{"compound": "Pt₂MgCaSi₂", "space_group": "P3̄m1, No. 164", "method": "r2SCAN", "interband contribution to ε_2 at 3 eV": 8.6, "interband contribution to ε_2 at 5 eV": 6.5}
{"compound": "CuZr₂Y", "space_group": "Immm, No. 71", "method": "r2SCAN", "interband contribution to ε_2 at 3 eV": 11, "interband contribution to ε_2 at 5 eV": 8.0}
{"compound": "Fe₂Ti₃Zr", "space_group": "P4/mmm, No. 123", "method": "r2SCAN", "interband contribution to ε_2 at 3 eV": 19, "interband contribution to ε_2 at 5 eV": 8.6}
{"compound": "Sn₂PtIr", "space_group": "Pmma, No. 51", "method": "r2SCAN", "interband contribution to ε_2 at 3 eV": 8.9, "interband contribution to ε_2 at 5 eV": 11}
{"compound": "AlZn₂", "space_group": "I4/mmm, No. 139", "method": "r2SCAN", "interband contribution to ε_2 at 3 eV": 9.5, "interband contribution to ε_2 at 5 eV": 1.5}
{"compound": "V₂AlBaO₈", "space_group": "P3̄m1, No. 164", "method": "r2SCAN", "interband contribution to ε_2 at 3 eV": 0.30, "interband contribution to ε_2 at 5 eV": 3.0}
{"compound": "Ir₄Y₂Ge₃Si", "space_group": "P4̄m2, No. 115", "method": "r2SCAN", "interband contribution to ε_2 at 0.5 eV": 44, "interband contribution to ε_2 at 0.75 eV": 31, "interband contribution to ε_2 at 1 eV": 45, "interband contribution to ε_2 at 1.25 eV": 28, "interband contribution to ε_2 at 1.5 eV": 19, "interband contribution to ε_2 at 2 eV": 15}
{"compound": "In₂Ta₃TiC₂", "space_group": "P3m1, No. 156", "method": "r2SCAN", "interband contribution to ε_2 at 0.5 eV": 50, "interband contribution to ε_2 at 0.75 eV": 33, "interband contribution to ε_2 at 1 eV": 25, "interband contribution to ε_2 at 1.25 eV": 27, "interband contribution to ε_2 at 1.5 eV": 22, "interband contribution to ε_2 at 2 eV": 16}
{"compound": "Ga₉Co₂Sr", "space_group": "P6/mmm, No. 191", "method": "r2SCAN", "interband contribution to ε_2 at 0.5 eV": 6.6, "interband contribution to ε_2 at 0.75 eV": 15, "interband contribution to ε_2 at 1 eV": 21, "interband contribution to ε_2 at 1.25 eV": 30, "interband contribution to ε_2 at 1.5 eV": 40, "interband contribution to ε_2 at 2 eV": 36}
{"compound": "Tl₃HgNa₄", "space_group": "P4̄m2, No. 115", "method": "r2SCAN", "interband contribution to ε_2 at 0.5 eV": 54, "interband contribution to ε_2 at 0.75 eV": 36, "interband contribution to ε_2 at 1 eV": 24, "interband contribution to ε_2 at 1.25 eV": 26, "interband contribution to ε_2 at 1.5 eV": 33, "interband contribution to ε_2 at 2 eV": 28}
{"compound": "InPdIrHf", "space_group": "F4̄3m, No. 216", "method": "r2SCAN", "interband contribution to ε_2 at 0.5 eV": 51, "interband contribution to ε_2 at 0.75 eV": 63, "interband contribution to ε_2 at 1 eV": 32, "interband contribution to ε_2 at 1.25 eV": 13, "interband contribution to ε_2 at 1.5 eV": 12, "interband contribution to ε_2 at 2 eV": 8.9}
{"compound": "IrSc₂Ge₂", "space_group": "C2/m, No. 12", "method": "r2SCAN", "interband contribution to ε_2 at 0.5 eV": 40, "interband contribution to ε_2 at 0.75 eV": 30, "interband contribution to ε_2 at 1 eV": 25, "interband contribution to ε_2 at 1.25 eV": 23, "interband contribution to ε_2 at 1.5 eV": 19, "interband contribution to ε_2 at 2 eV": 19}
{"compound": "Zn₁₂Zr", "space_group": "I4/mmm, No. 139", "method": "r2SCAN", "interband contribution to ε_2 at 3 eV": 32, "interband contribution to ε_2 at 5 eV": 5.3}
{"compound": "Mg3In3Sn2", "space_group": "Pmmm", "method": "r2SCAN", "interband contribution to ε_2 at 0.5 eV": 122, "interband contribution to ε_2 at 0.75 eV": 70, "interband contribution to ε_2 at 1 eV": 59, "interband contribution to ε_2 at 1.25 eV": 39, "interband contribution to ε_2 at 1.5 eV": 27, "interband contribution to ε_2 at 2 eV": 22}
{"compound": "Pt₂Pd₇Ba₃", "space_group": "R3̄m, No. 166", "method": "r2SCAN", "interband contribution to ε_2 at 3 eV": 14, "interband contribution to ε_2 at 5 eV": 6.5}
{"compound": "Bi₂LaO₄Te", "space_group": "P4/mmm, No. 123", "method": "r2SCAN", "interband contribution to ε_2 at 0.5 eV": 1.0, "interband contribution to ε_2 at 0.75 eV": 1.2, "interband contribution to ε_2 at 1 eV": 2.3, "interband contribution to ε_2 at 1.25 eV": 2.3, "interband contribution to ε_2 at 1.5 eV": 1.3, "interband contribution to ε_2 at 2 eV": 0.60}
{"compound": "Sc6Mg2CO", "space_group": "Fm-3m", "method": "r2SCAN", "interband contribution to ε_2 at 0.5 eV": 30, "interband contribution to ε_2 at 0.75 eV": 24, "interband contribution to ε_2 at 1 eV": 17, "interband contribution to ε_2 at 1.25 eV": 17, "interband contribution to ε_2 at 1.5 eV": 23, "interband contribution to ε_2 at 2 eV": 17}
{"compound": "Bi₄BaO₆Cl₂", "space_group": "I4/mmm, No. 139", "method": "r2SCAN+rVV10", "interband contribution to ε_2 at 0.5 eV": 0.01, "interband contribution to ε_2 at 0.75 eV": 0.62, "interband contribution to ε_2 at 1 eV": 1.1, "interband contribution to ε_2 at 1.25 eV": 1.1, "interband contribution to ε_2 at 1.5 eV": 0.94, "interband contribution to ε_2 at 2 eV": 1.2}
{"compound": "LaCoRh2B", "space_group": "P4/mmm", "method": "r2SCAN", "interband contribution to ε_2 at 3 eV": 13, "interband contribution to ε_2 at 5 eV": 11}
{"compound": "La₆SiAs₂Te₃", "space_group": "C2/m, No. 12", "method": "r2SCAN+rVV10", "interband contribution to ε_2 at 0.5 eV": 1.3, "interband contribution to ε_2 at 0.75 eV": 1.6, "interband contribution to ε_2 at 1 eV": 2.0, "interband contribution to ε_2 at 1.25 eV": 3.8, "interband contribution to ε_2 at 1.5 eV": 5.0, "interband contribution to ε_2 at 2 eV": 4.0}
{"compound": "Rh₂TiHf", "space_group": "Fm3̄m, No. 225", "method": "r2SCAN", "interband contribution to ε_2 at 3 eV": 12, "interband contribution to ε_2 at 5 eV": 13}
{"compound": "W4Mo", "space_group": "I4/m", "method": "r2SCAN", "interband contribution to ε_2 at 0.5 eV": 19, "interband contribution to ε_2 at 0.75 eV": 26, "interband contribution to ε_2 at 1 eV": 21, "interband contribution to ε_2 at 1.25 eV": 17, "interband contribution to ε_2 at 1.5 eV": 19, "interband contribution to ε_2 at 2 eV": 27}
{"compound": "Sc3HfNi2", "space_group": "Pmc21", "method": "r2SCAN", "interband contribution to ε_2 at 3 eV": 14, "interband contribution to ε_2 at 5 eV": 7.7}
{"compound": "IrRuFeV", "space_group": "Pmmm, No. 47", "method": "r2SCAN", "interband contribution to ε_2 at 0.5 eV": 80, "interband contribution to ε_2 at 0.75 eV": 58, "interband contribution to ε_2 at 1 eV": 54, "interband contribution to ε_2 at 1.25 eV": 53, "interband contribution to ε_2 at 1.5 eV": 51, "interband contribution to ε_2 at 2 eV": 41}